First-principles data

Within r2SCAN+rVV10, amorphous Sb34Se66 is found to have an average Sb Born effective charge Z* of 3.06 e and an average Se Born effective charge Z* of -1.58 e.

Interstitial Cd in MgCdSe2 [P3m1] was studied in r2SCAN+rVV10 with HSE06 band edges (remark: further charges may be stable), where its double donor level (+/2+) above Ev equals 1.79 eV and its double donor level (+/2+) below Ec equals 0.57 eV.